DFT results

HgSTe₂Zn₂ (P3m1, No. 156), neutral vacant mercury site (Va_Hg), cell size N_atoms = 24 / r2SCAN / average outward breathing displacement of the defect's nearest neighbours: -0.308 Å / maximum displacement of a host atom from its unrelaxed position: 0.383 Å
C₄Ge₂Si₅Sn (Pmm2, No. 25), neutral vacant carbon site (Va_C) (site 1 of 4), cell size N_atoms = 48 / r2SCAN / average outward breathing displacement of the defect's nearest neighbours: -0.282 Å / maximum displacement of a host atom from its unrelaxed position: 1.840 Å
Cu₃IrMg₄ (P4/mmm, No. 123), neutral vacant copper site (Va_Cu) (site 3 of 3), cell size N_atoms = 32 / r2SCAN / average outward breathing displacement of the defect's nearest neighbours: -0.019 Å / maximum displacement of a host atom from its unrelaxed position: 0.072 Å
Mg3Y3Au2Ga (P-62m), neutral Au-on-Y antisite, 27-atom cell / r2SCAN / average outward breathing displacement of the defect's nearest neighbours: -0.102 Å / maximum displacement of a host atom from its unrelaxed position: 0.537 Å